Simulation summary

At the DFT-r2SCAN level, Al substituting for Sn (Al_Sn) (site 1 of 2) in Sn3N4 (space group No. 159) (1 of 12 replaced) (remark: doubtful) shows a net spin magnetic moment per cell of 0.499 μB and a maximum local spin moment of 0.129 μB.